First-principles data

- Al4Ga2InSc3As10 (space group C2, No. 5): DFT (r2SCAN) computed bandgap 1.28 eV
- Ti3GeO (space group Pm-3m, No. 221): MS-B86bl electronic DOS in a window of about ±0.2 eV centered on the Fermi energy 0.780 states/eV per atom, spin polarization near EF -17.97 %, maximum spin magnetic moment on a single atom 0.721 μ_B
- Sc5Co4In (space group P4/mmm): BLYP+SOC (remark: doubtful) magnetic moment 0.13 Bohr magnetons per atom
- ordered Cd0.75Zn0.25Se0.25Te0.75 (space group P3m1, No. 156): DFT (LDA) heat of formation -0.39 eV per atom
- Au2Se (space group Cmcm): DFT (r2SCAN) computed bandgap 0.00 eV
- InSbSeTe2 (space group R3m, No. 160): TASK me* 0.24 mₑ
- Hf2PtS6 (space group R-3), at 2 GPa: HSE06+BSE median optical excitation energy 3.989 eV
- Cu7Ag (space group Fm-3m, No. 225): WC bulk modulus B 158 GPa